Relaxed structures from a DFT study of CH3 adsorbed on Si-terminated MnP-type RhSi(011) (axes b < a < c) precovered with 12.6 Si per nm²

They can include metastable forms and reference structures, such as a clean host or a free molecule. Learned potentials proposed many of the starting structures, and made any amorphous part.

A slab (CH3Rh48Si68), relaxed in rev-vdW-DF2 with the first 48 atoms held:
120
Lattice="13.2151 0 0 -5.5688 11.9845 0 0 0 25" pbc="T T F"
Si 12.645 1.027 6
Si 5.431 1.414 6
Si 7.949 4.023 6
Si 0.735 4.41 6
Si 3.253 7.019 6
Si 9.255 7.406 6
Si -1.443 10.016 6
Si 4.559 10.403 6
Rh 10.353 0.718 6.726
Rh 1.421 2.201 6.726
Rh 5.657 3.714 6.726
Rh 9.94 5.197 6.726
Rh 0.961 6.71 6.726
Rh 5.244 8.194 6.726
Rh -3.735 9.707 6.726
Rh 0.548 11.19 6.726
Rh 3.475 0.243 6.992
Rh 7.711 1.756 6.992
Rh -1.221 3.239 6.992
Rh 3.015 4.752 6.992
Rh 7.298 6.235 6.992
Rh -1.681 7.748 6.992
Rh 2.602 9.231 6.992
Rh 6.838 10.744 6.992
Si 3.701 2.543 7.718
Si 9.702 2.93 7.718
Si -0.995 5.539 7.718
Si 5.006 5.926 7.718
Si 7.524 8.535 7.718
Si 0.31 8.922 7.718
Si 2.828 11.531 7.718
Si -4.386 11.918 7.718
Si 0.161 2.173 8.795
Si 6.162 2.559 8.795
Si 8.68 5.169 8.795
Si 1.466 5.556 8.795
Si 3.984 8.165 8.795
Si -3.23 8.552 8.795
Si -0.712 11.161 8.795
Si 5.289 11.548 8.795
Rh 6.848 0.35 9.521
Rh 11.084 1.863 9.521
Rh 2.152 3.346 9.521
Rh 6.388 4.859 9.521
Rh -2.544 6.343 9.521
Rh 1.692 7.856 9.521
Rh 5.975 9.339 9.521
Rh -3.004 10.852 9.521
Rh 4.215 1.41 9.771
Rh 8.452 2.934 9.823
Rh -0.47 4.406 9.802
Rh 3.764 5.913 9.815
Rh 8.056 7.4 9.794
Rh -0.949 8.903 9.786
Rh 3.343 10.388 9.766
Rh 7.586 11.927 9.756
Si 9.104 0.703 10.527
Si 1.925 1.105 10.479
Si 10.455 4.093 10.488
Si -0.28 6.713 10.523
Si 5.804 7.052 10.506
Si 8.243 9.712 10.466
Si 1.073 10.064 10.475
Si 4.445 3.683 10.554
Si 4.746 9.382 11.546
Si 5.615 0.408 11.575
Si 11.616 0.799 11.568
Si 0.961 3.393 11.61
Si 9.448 6.379 11.633
Si 2.243 6.763 11.577
Si -2.491 9.699 11.581
Si 6.946 3.829 11.666
Rh 3.288 0.052 12.211
Rh 6.767 10.615 12.228
Rh 7.619 1.561 12.388
Rh -1.364 3.06 12.363
Rh 2.925 4.551 12.445
Rh -1.763 7.545 12.416
Rh 2.486 9.095 12.358
Rh 7.164 6.128 12.456
Rh 8.743 8.565 12.543
Rh -0.23 10.078 12.455
Rh 0.683 1.122 12.613
Rh 9.209 4.069 12.559
Rh 0.285 5.568 12.604
Rh 4.489 7.068 12.554
Rh 4.101 11.552 12.633
Rh 4.983 2.596 12.685
Si 1.712 11.289 13.239
Si -2.042 5.327 13.337
Si 0.558 7.935 13.315
Si 6.394 8.411 13.268
Si -4.152 10.863 13.268
Si 9.984 1.831 13.365
Si 2.673 2.284 13.36
Si 5.224 4.866 13.356
Si -0.523 2.219 14.401
Si 1.923 5.5 14.415
Si 5.598 10.432 14.387
Si 6.534 1.428 14.521
Si 3.062 7.706 14.473
Si -1.926 11.32 14.541
Si 3.255 10.067 14.735
Si 7.374 11.902 14.84
Si 9.027 4.912 14.854
Si 7.62 6.82 14.881
Si -1.99 7.761 14.882
Si 8.553 2.612 15.025
Si -0.193 4.495 14.958
Si 5.201 6.501 15.037
Si 9.067 8.65 15.017
Si -0.349 9.553 15.011
Si 4.156 1.564 15.067
Si 1.389 11.168 15.79
Si -2.115 5.593 15.898
Si -3.953 10.836 15.867
H 4.374 3.441 16.673
C 4.146 2.368 16.782
H 3.15 2.262 17.236
H 4.896 1.91 17.442

A slab (CH3Rh48Si68), relaxed in rev-vdW-DF2 with the first 48 atoms held:
120
Lattice="13.2151 0 0 -5.5688 11.9845 0 0 0 25" pbc="T T F"
Si 12.645 1.027 6
Si 5.431 1.414 6
Si 7.949 4.023 6
Si 0.735 4.41 6
Si 3.253 7.019 6
Si 9.255 7.406 6
Si -1.443 10.016 6
Si 4.559 10.403 6
Rh 10.353 0.718 6.726
Rh 1.421 2.201 6.726
Rh 5.657 3.714 6.726
Rh 9.94 5.197 6.726
Rh 0.961 6.71 6.726
Rh 5.244 8.194 6.726
Rh -3.735 9.707 6.726
Rh 0.548 11.19 6.726
Rh 3.475 0.243 6.992
Rh 7.711 1.756 6.992
Rh -1.221 3.239 6.992
Rh 3.015 4.752 6.992
Rh 7.298 6.235 6.992
Rh -1.681 7.748 6.992
Rh 2.602 9.231 6.992
Rh 6.838 10.744 6.992
Si 3.701 2.543 7.718
Si 9.702 2.93 7.718
Si -0.995 5.539 7.718
Si 5.006 5.926 7.718
Si 7.524 8.535 7.718
Si 0.31 8.922 7.718
Si 2.828 11.531 7.718
Si -4.386 11.918 7.718
Si 0.161 2.173 8.795
Si 6.162 2.559 8.795
Si 8.68 5.169 8.795
Si 1.466 5.556 8.795
Si 3.984 8.165 8.795
Si -3.23 8.552 8.795
Si -0.712 11.161 8.795
Si 5.289 11.548 8.795
Rh 6.848 0.35 9.521
Rh 11.084 1.863 9.521
Rh 2.152 3.346 9.521
Rh 6.388 4.859 9.521
Rh -2.544 6.343 9.521
Rh 1.692 7.856 9.521
Rh 5.975 9.339 9.521
Rh -3.004 10.852 9.521
Rh 4.215 1.41 9.771
Rh 8.452 2.934 9.823
Rh -0.47 4.406 9.802
Rh 3.764 5.913 9.815
Rh 8.056 7.4 9.794
Rh -0.949 8.903 9.786
Rh 3.343 10.388 9.766
Rh 7.586 11.927 9.756
Si 9.104 0.703 10.528
Si 1.925 1.106 10.478
Si 10.455 4.093 10.488
Si -0.279 6.713 10.523
Si 5.804 7.052 10.506
Si 8.243 9.712 10.466
Si 1.073 10.064 10.475
Si 4.445 3.682 10.555
Si 4.746 9.382 11.546
Si 5.615 0.409 11.575
Si 11.616 0.799 11.568
Si 0.961 3.394 11.61
Si 9.448 6.379 11.633
Si 2.243 6.763 11.577
Si -2.491 9.699 11.581
Si 6.947 3.829 11.666
Rh 3.288 0.053 12.21
Rh 6.767 10.615 12.229
Rh 7.619 1.562 12.39
Rh -1.364 3.06 12.363
Rh 2.925 4.551 12.445
Rh -1.763 7.545 12.416
Rh 2.486 9.095 12.359
Rh 7.164 6.128 12.456
Rh 8.744 8.565 12.543
Rh -0.23 10.079 12.455
Rh 0.683 1.122 12.612
Rh 9.209 4.069 12.559
Rh 0.285 5.568 12.604
Rh 4.489 7.068 12.554
Rh 4.101 11.552 12.633
Rh 4.983 2.596 12.685
Si 1.712 11.289 13.24
Si -2.042 5.327 13.337
Si 0.558 7.935 13.316
Si 6.394 8.411 13.268
Si -4.152 10.863 13.267
Si 9.984 1.831 13.365
Si 2.673 2.284 13.359
Si 5.224 4.866 13.356
Si -0.522 2.219 14.401
Si 1.923 5.499 14.415
Si 5.598 10.431 14.388
Si 6.534 1.427 14.523
Si 3.063 7.705 14.473
Si -1.924 11.318 14.538
Si 3.255 10.066 14.735
Si 7.374 11.902 14.839
Si 9.026 4.911 14.854
Si 7.619 6.819 14.882
Si -1.991 7.76 14.882
Si 8.554 2.611 15.026
Si -0.193 4.495 14.957
Si 5.201 6.499 15.038
Si 9.066 8.649 15.017
Si -0.349 9.551 15.011
Si 4.156 1.562 15.067
Si 1.389 11.166 15.79
Si -2.116 5.592 15.898
Si -3.952 10.836 15.866
H 4.392 3.427 16.686
C 4.139 2.359 16.785
H 3.133 2.275 17.223
H 4.867 1.88 17.455

A slab (CH3Rh48Si68), relaxed in rev-vdW-DF2 with the first 48 atoms held:
120
Lattice="13.2151 0 0 -5.5688 11.9845 0 0 0 25" pbc="T T F"
Si 12.645 1.027 6
Si 5.431 1.414 6
Si 7.949 4.023 6
Si 0.735 4.41 6
Si 3.253 7.019 6
Si 9.255 7.406 6
Si -1.443 10.016 6
Si 4.559 10.403 6
Rh 10.353 0.718 6.726
Rh 1.421 2.201 6.726
Rh 5.657 3.714 6.726
Rh 9.94 5.197 6.726
Rh 0.961 6.71 6.726
Rh 5.244 8.194 6.726
Rh -3.735 9.707 6.726
Rh 0.548 11.19 6.726
Rh 3.475 0.243 6.992
Rh 7.711 1.756 6.992
Rh -1.221 3.239 6.992
Rh 3.015 4.752 6.992
Rh 7.298 6.235 6.992
Rh -1.681 7.748 6.992
Rh 2.602 9.231 6.992
Rh 6.838 10.744 6.992
Si 3.701 2.543 7.718
Si 9.702 2.93 7.718
Si -0.995 5.539 7.718
Si 5.006 5.926 7.718
Si 7.524 8.535 7.718
Si 0.31 8.922 7.718
Si 2.828 11.531 7.718
Si -4.386 11.918 7.718
Si 0.161 2.173 8.795
Si 6.162 2.559 8.795
Si 8.68 5.169 8.795
Si 1.466 5.556 8.795
Si 3.984 8.165 8.795
Si -3.23 8.552 8.795
Si -0.712 11.161 8.795
Si 5.289 11.548 8.795
Rh 6.848 0.35 9.521
Rh 11.084 1.863 9.521
Rh 2.152 3.346 9.521
Rh 6.388 4.859 9.521
Rh -2.544 6.343 9.521
Rh 1.692 7.856 9.521
Rh 5.975 9.339 9.521
Rh -3.004 10.852 9.521
Rh 4.212 1.396 9.794
Rh 8.451 2.926 9.811
Rh -0.473 4.403 9.793
Rh 3.767 5.914 9.823
Rh 8.065 7.401 9.79
Rh -0.951 8.931 9.781
Rh 3.34 10.384 9.773
Rh 7.594 11.931 9.768
Si -0.31 6.749 10.448
Si 9.097 0.705 10.529
Si 1.949 1.072 10.534
Si 4.44 3.684 10.54
Si 10.445 4.091 10.498
Si 5.814 7.052 10.489
Si 8.258 9.713 10.467
Si 1.077 10.064 10.483
Si 4.737 9.369 11.545
Si 5.607 0.38 11.587
Si 11.617 0.776 11.573
Si 0.951 3.362 11.599
Si 2.255 6.762 11.554
Si -2.487 9.767 11.622
Si 6.938 3.793 11.663
Si 9.467 6.356 11.668
Rh 6.755 10.594 12.223
Rh 3.327 0.096 12.434
Rh 7.616 1.541 12.397
Rh -1.359 3.036 12.368
Rh 0.275 5.545 12.395
Rh 7.157 6.102 12.405
Rh -1.77 7.551 12.407
Rh 2.483 9.054 12.391
Rh 2.908 4.565 12.453
Rh 4.493 7.052 12.539
Rh 8.73 8.549 12.536
Rh -0.223 10.034 12.462
Rh 0.686 1.114 12.64
Rh 4.979 2.579 12.624
Rh 9.199 4.05 12.573
Rh 4.085 11.52 12.617
Si 9.969 1.809 13.335
Si 5.223 4.836 13.329
Si -1.959 5.255 13.281
Si 0.52 7.859 13.253
Si 6.389 8.399 13.274
Si -4.175 10.842 13.306
Si 1.702 11.273 13.253
Si 2.655 2.361 13.38
Si 1.668 5.547 14.334
Si -0.415 2.35 14.411
Si 5.582 10.459 14.383
Si 3.062 7.61 14.475
Si 6.488 1.433 14.554
Si 3.246 9.997 14.723
Si -1.995 11.303 14.731
Si 7.719 6.742 14.784
Si 7.343 11.967 14.846
Si 9.118 4.833 14.923
Si -1.873 7.767 14.897
Si 8.557 2.553 15.021
Si 5.29 6.487 14.989
Si 9.141 8.598 14.981
Si -0.344 9.636 14.992
Si 4.134 1.58 15.085
Si -1.922 5.513 15.681
Si 0.15 4.263 15.771
Si 1.409 11.16 15.79
Si -4.048 10.773 15.886
H 1.728 3.252 17.398
C 0.786 3.816 17.493
H 0.056 3.193 18.031
H 0.98 4.722 18.085

A slab (CH3Rh48Si68), relaxed in rev-vdW-DF2 with the first 48 atoms held:
120
Lattice="13.2151 0 0 -5.5688 11.9845 0 0 0 25" pbc="T T F"
Si 12.645 1.027 6
Si 5.431 1.414 6
Si 7.949 4.023 6
Si 0.735 4.41 6
Si 3.253 7.019 6
Si 9.255 7.406 6
Si -1.443 10.016 6
Si 4.559 10.403 6
Rh 10.353 0.718 6.726
Rh 1.421 2.201 6.726
Rh 5.657 3.714 6.726
Rh 9.94 5.197 6.726
Rh 0.961 6.71 6.726
Rh 5.244 8.194 6.726
Rh -3.735 9.707 6.726
Rh 0.548 11.19 6.726
Rh 3.475 0.243 6.992
Rh 7.711 1.756 6.992
Rh -1.221 3.239 6.992
Rh 3.015 4.752 6.992
Rh 7.298 6.235 6.992
Rh -1.681 7.748 6.992
Rh 2.602 9.231 6.992
Rh 6.838 10.744 6.992
Si 3.701 2.543 7.718
Si 9.702 2.93 7.718
Si -0.995 5.539 7.718
Si 5.006 5.926 7.718
Si 7.524 8.535 7.718
Si 0.31 8.922 7.718
Si 2.828 11.531 7.718
Si -4.386 11.918 7.718
Si 0.161 2.173 8.795
Si 6.162 2.559 8.795
Si 8.68 5.169 8.795
Si 1.466 5.556 8.795
Si 3.984 8.165 8.795
Si -3.23 8.552 8.795
Si -0.712 11.161 8.795
Si 5.289 11.548 8.795
Rh 6.848 0.35 9.521
Rh 11.084 1.863 9.521
Rh 2.152 3.346 9.521
Rh 6.388 4.859 9.521
Rh -2.544 6.343 9.521
Rh 1.692 7.856 9.521
Rh 5.975 9.339 9.521
Rh -3.004 10.852 9.521
Rh 4.21 1.403 9.791
Rh 8.455 2.932 9.813
Rh -0.473 4.405 9.8
Rh 3.761 5.922 9.815
Rh 8.053 7.398 9.792
Rh -0.943 8.915 9.803
Rh 3.338 10.381 9.778
Rh 7.59 11.931 9.755
Si 9.113 0.705 10.519
Si 1.934 1.083 10.518
Si 4.442 3.696 10.522
Si 10.451 4.093 10.486
Si -0.283 6.717 10.52
Si 5.804 7.051 10.511
Si 8.252 9.715 10.46
Si 1.072 10.055 10.489
Si 4.743 9.364 11.549
Si 5.592 0.392 11.565
Si 11.622 0.796 11.567
Si 0.941 3.389 11.598
Si 9.437 6.372 11.63
Si 2.243 6.787 11.584
Si -2.479 9.752 11.609
Si 6.933 3.82 11.655
Rh 6.768 10.608 12.215
Rh 3.309 0.096 12.384
Rh 7.624 1.563 12.366
Rh -1.372 3.059 12.361
Rh 2.911 4.548 12.42
Rh -1.784 7.541 12.406
Rh 2.501 9.104 12.443
Rh 7.159 6.114 12.462
Rh 8.733 8.557 12.524
Rh -0.214 10.069 12.496
Rh 0.672 1.125 12.639
Rh 4.97 2.571 12.623
Rh 9.201 4.061 12.557
Rh 0.271 5.57 12.6
Rh 4.488 7.047 12.557
Rh 4.115 11.552 12.627
Si 1.748 11.324 13.145
Si 5.208 4.836 13.337
Si -2.056 5.322 13.336
Si 0.544 7.913 13.321
Si 6.398 8.399 13.263
Si -4.17 10.845 13.279
Si 9.979 1.826 13.37
Si 2.643 2.346 13.359
Si -0.567 2.214 14.415
Si 1.909 5.484 14.403
Si 5.6 10.414 14.379
Si 6.423 1.499 14.476
Si 3.092 7.649 14.508
Si -1.959 11.26 14.647
Si 3.273 10.016 14.746
Si 7.356 11.895 14.836
Si 9.001 4.875 14.857
Si 7.575 6.763 14.898
Si -2.056 7.705 14.861
Si 8.495 2.583 14.998
Si -0.21 4.487 14.953
Si 9.008 8.607 15.001
Si -0.423 9.481 15.012
Si 4.087 1.564 15.094
Si 5.176 6.42 15.059
Si 1.297 11.066 15.628
Si -2.144 5.558 15.904
Si -4.012 10.778 15.875
C 1.476 11.619 17.427
H 7.887 0.331 17.54
H 6.122 0.134 17.76
H 1.654 10.733 18.056
